Simulation summary

Q: What does DFT (r2SCAN) give for Sc5Pt4Al in P4/mmm?
A: The mean Bader charge (Sc) is 1.62 e, the mean Bader charge (Pt) is -1.77 e and the mean Bader charge (Al) is -1.04 e.

Q: What does DFT (r2SCAN) give for Al6PdSr in P4/mmm, #123?
A: The shear modulus is 46.1 GPa, the Young's modulus is 116 GPa, the Poisson ratio is 0.25, the density is 3.70 g/cm³, the hydrostatic bulk modulus is 77.8 GPa and the universal anisotropy index is 0.20.

Q: What does r²SCAN+rVV10 give for GeHgTe4Tl2 in I-42m, #121?
A: The band centre from the valence band top (filled shells, Ge 4s) is -9.36 eV, the electrons per atom (filled shells, Ge 4p) is 2.4, the electrons per atom (filled shells, Te 5s) is 1.8, the band centre from the valence band top (filled shells, Te 5s) is -10.93 eV, the electrons per atom (filled shells, Te 5p) is 4.4 and the band centre from the valence band top (filled shells, Te 5p) is -2.31 eV.

Task: estimate the r²SCAN shifted to the HSE06 gap result for lanthanum orthoantimonate in P21/c, #14.
Answer: onset of direct absorption at 1 per μm 5.45 eV, computed onset above band gap 0.48 eV, onset of direct absorption at 10 per μm 5.98 eV, direct absorption at 589 nm 0.00 per μm and efficiency of an ideal solar cell 0.5 μm thick by direct absorption 0.0 %

Task: estimate the DFT (r2SCAN) result for Ga5Rh2Sr in Immm, #71.
Answer: volume 18 Å³/atom

Q: What does r²SCAN+rVV10 give for PaHCl2 in P63/mmc?
A: The nearest neighbours (Pa–H) is 2.19 Å and the nearest neighbours (Pa–Cl) is 2.89 Å.

Q: What does DFT (r2SCAN) give for Th2Tl in I4/mcm, #140?
A: The absorption of a small sphere in water (400 to 700 nm) is 16 μm²/μm³ and the absorption of a small sphere in water (700 to 1350 nm) is 3.8 μm²/μm³.

Task: estimate the hybrid DFT (HSE06) result for Ra6ThO8 in Fm-3m.
Answer: computed least direct gap 3.57 eV, computed band gap with spin-orbit coupling 3.39 eV and computed least direct gap with spin-orbit coupling 3.39 eV

Task: estimate the DFT (r2SCAN) result for BiCuMg30O32 in P4/mmm.
Answer: nearest neighbours (Mg–O) 1.98 Å, nearest neighbours (Cu–O) 2.22 Å and nearest neighbours (Bi–O) 2.26 Å

Q: What does DFT (r2SCAN) give for Ag4GaLa5 in P4/mmm, #123?
A: The electrons per atom (filled shells, Ga 4s) is 1.2, the band centre from the Fermi level (filled shells, Ga 4s) is -5.97 eV, the electrons per atom (filled shells, Ga 4p) is 2.0 and the band centre from the Fermi level (filled shells, Ga 4p) is -1.45 eV.

Task: estimate the hybrid DFT (HSE06) result for CF5FeO3Sr2 in P21/c, #14.
Answer: sizes of the largest moments within atomic spheres (Fe) 4.07 μB

Task: estimate the hybrid DFT (HSE06) result for BaBr4HgMn in P21/m, #11.
Answer: computed least direct gap 3.88 eV and computed band gap with spin-orbit coupling 3.75 eV